Within DFT-r2SCAN, an isolated 1.17 nm thick (110) slab of tantalum metal (Im-3m) (thickness 5 ML, temperature 300 K, current direction [1-1-1], resolved by atomic-sphere weights) is found to have a G_layer/G_total (ballistic, layer 1 from the top) of 22.7 %, a G_layer/G_total (ballistic, layer 2 from the top) of 16.8 % and a G_layer/G_total (ballistic, layer 3 from the top) of 20.9 %.
A free-standing 1.85 nm thick (010) film of TiSi2 (Fddd) (with a the shortest axis and c the longest, 27 atomic layers, both faces Si-terminated and cut 0.72 Å above the next Ti layer, 300 K, current along [100], by projection on atomic spheres) was studied in DFT-r2SCAN, where its relative contribution of atomic layer 7 from the top (silicon) to the ballistic conductance equals 1.0 %, its relative contribution of atomic layer 8 from the top (titanium) to the ballistic conductance equals 8.3 %, its relative contribution of atomic layer 9 from the top (silicon) to the ballistic conductance equals 0.9 %, its relative contribution of atomic layer 10 from the top (silicon) to the ballistic conductance equals 0.8 %, its relative contribution of atomic layer 11 from the top (titanium) to the ballistic conductance equals 8.4 % and its relative contribution of atomic layer 12 from the top (silicon) to the ballistic conductance equals 0.9 %.
An isolated 1.84 nm thick (110) slab of copper dialuminide (I4/mcm) (17-layer slab, Al-terminated on both sides, outermost Al–Al interlayer spacing 1.35 Å before relaxation, ordered F adlayer on the top surface at 4.9 atoms/nm², transport along [001] at 300 K, projected onto atomic spheres) was studied in DFT-r2SCAN, where its relative contribution of adsorbed fluorine to the ballistic conductance equals 0.7 %, its relative contribution of atomic layer 1 from the top (aluminum) to the ballistic conductance equals 3.6 %, its relative contribution of atomic layer 2 from the top (aluminum) to the ballistic conductance equals 2.1 %, its relative contribution of atomic layer 3 from the top (copper) to the ballistic conductance equals 11.4 %, its relative contribution of atomic layer 4 from the top (aluminum) to the ballistic conductance equals 2.2 % and its relative contribution of atomic layer 5 from the top (aluminum) to the ballistic conductance equals 5.6 %.
An isolated 3 nm thick (110) slab of iridium (Fm-3m) (thickness 22 ML, temperature 300 K, current direction [1-10], resolved by atomic-sphere weights) was studied in DFT-r2SCAN, where its G_layer/G_total (ballistic, layer 1 from the top) equals 6.6 %, its G_layer/G_total (ballistic, layer 2 from the top) equals 5.4 %, its G_layer/G_total (ballistic, layer 3 from the top) equals 3.9 %, its G_layer/G_total (ballistic, layer 4 from the top) equals 4.1 %, its G_layer/G_total (ballistic, layer 5 from the top) equals 4.2 % and its G_layer/G_total (ballistic, layer 6 from the top) equals 4.1 %.